Ga3NAs2 (I-4m2, tetragonal) was studied in r2SCAN, where its average volume per atom equals 18.4 Å³/atom.
Within r2SCAN+D3(BJ), ZrWS4 (P2/m, monoclinic) is found to have a bulk modulus of 46 GPa.
Within PBEsol, Ba2SrTi3O9 (Cm) (+3% shear strain between [001] and [100]) (remark: doubtful) is found to have a directionally averaged hole effective mass (harmonic mean) of 1.333 mₑ.
Within OFR2, Fe3CoMn2 (C2/m) (remark: doubtful) is found to have a net magnetic moment μ of 0.23 μB per atom.
Within MS2, barium titanium selenide (P3m1, trigonal) is found to have an average volume per atom of 26.8 Å³/atom.
Cs2CuRhF6 (Fm-3m, cubic) was studied in LDA+U, where its lowest zone-center optical phonon frequency (negative if imaginary) equals 79.08 1/cm.
Within r2SCAN, CrVZrN3 (P3m1) (+1.5% biaxial strain in the (0001) plane, other dimensions held) is found to have a calculated band-gap energy of 0.00 eV.
Within PBEsol, CoFe3PtNi (Pm, monoclinic) is found to have a mass density of 11.27 g/cm³, a ⟨dNN⟩ of 2.425 angstrom, an a of 4.215 angstrom, a lattice constant b of 2.721 angstrom, a c of 6.252 angstrom and a ∠(a, c) of the conventional cell of 99.20 degrees.
Within vdW-DF-cx, In2Al2STe3 (P3m1, trigonal) is found to have a calculated band-gap energy of 0.49 eV.
Within vdW-DF-cx, As2O2Se (I4/mmm, tetragonal) is found to have a formation energy from the elements of -0.59 eV per atom.
Within r2SCAN, ZrW2NbC4 (C2/m, monoclinic) is found to have a mass density of 11.12 g/cm³.
GeH3BCl5PSi (P2_1/m, monoclinic) (P = 1 GPa) was studied in HSE06+D3(BJ), where its calculated smallest valence-to-conduction band gap at the same k-point equals 3.776 eV.
Within PBEsol, Y2MnPt3Si4 (P-4m2, tetragonal) is found to have a mean density of states in a window of roughly ±0.2 eV centred on EF of 0.494 states/eV per atom, a Hill shear modulus of 67.36 GPa, an aggregate Young's modulus Y (VRH) of 178.4 GPa, an elastic modulus C11 of 257.8 GPa, an elastic modulus C12 of 108.6 GPa and an elastic modulus C13 of 136.4 GPa.
Within HSE06, CsAlSe2O8 (P-3m1, trigonal) (P = 8 GPa) is found to have a calculated band-gap energy of 5.44 eV.
Within PBEsol+DMFT, Hf3NbO8 (Cmmm, orthorhombic) (+2% [001] uniaxial strain, lateral dimensions fixed) is found to have a long-time d-shell moment in the paramagnet (maximum over sites) of 0.942 Bohr magnetons and a largest instantaneous d-shell magnetic moment of 1.482 Bohr magnetons.
Within LDA, KAs4N3O6 (P6/mmm, hexagonal) is found to have an average volume per atom of 15.4 Å³/atom.
SrSnZr2O6 (R3) was studied in PBEsol, where its average volume per atom equals 15.4 Å³/atom.
TaW4MoN6 (P-6m2) (+1.5% biaxial strain in the (11-20) plane) was studied in PBEsol, where its mean density of states in a window of roughly ±0.4 eV centred on EF equals 0.488 states/eV per atom, its elastic strain energy equals 10.67 meV/atom and its mean in-plane stress σ∥ (positive = tensile) equals 11.64 GPa.
CoNi3Al4 (Pmmm, orthorhombic) (under biaxial strain of +1% in the (100) plane) was studied in MACE-MPA-0 (machine-learned potential), where its average volume per atom equals 12.0 Å³/atom.
neon (Fm-3m, cubic) was studied in r2SCAN+D3(BJ), where its CBM effective mass equals 0.76 mₑ. Measurements on Ne (solid, Fm-3m) find an electron mass of 0.5 m_e (from Wannier series of methyl iodide impurity, impurity absorption spectra).
Pb4SSe2Te (P4/mmm, tetragonal) was studied in PBEsol, where its bulk modulus equals 52 GPa.
Within r2SCAN+D3(BJ), carbon ditelluride (P4_2/mnm, tetragonal) (P = 1.5 GPa) is found to have a calculated smallest valence-to-conduction band gap at the same k-point of 1.329 eV.
Within rev-vdW-DF2, VNbS2Se2 (P-3m1, trigonal) is found to have a formation energy from the elements of -0.95 eV per atom.
BaZrTi2O7 (C2, monoclinic) was studied in r2SCAN, where its formation energy from the elements equals -3.44 eV per atom.
UNCl (P4/nmm) was studied in PBEsol, where its net magnetic moment μ equals 0.67 μB per atom.
ScHI2 (R3m) was studied in mTASK, where its directionally averaged hole effective mass (harmonic mean) equals 1.125 mₑ.
LuCuMgAs2 (P3m1) was studied in r2SCAN, where its calculated smallest valence-to-conduction band gap at the same k-point equals 1.535 eV.
Within SevenNet-0 (machine-learned potential), CrVMoN3 (P3m1) is found to have an average volume per atom of 9.3 Å³/atom.
Within SevenNet-0 (machine-learned potential), ZnMoN2 (P63/mmc) is found to have an average volume per atom of 9.7 Å³/atom.
Within MACE-MPA-0 (machine-learned potential), BiCuO2 (R-3m, rhombohedral) is found to have an average volume per atom of 17.4 Å³/atom.
Within r2SCAN, NaVCoP2 (I-4m2, tetragonal) (remark: doubtful) is found to have a formation energy from the elements of -0.58 eV per atom.
Within r2SCAN, Ca4HgPb2 (R-3m, rhombohedral) is found to have a formation energy from the elements of -0.70 eV per atom.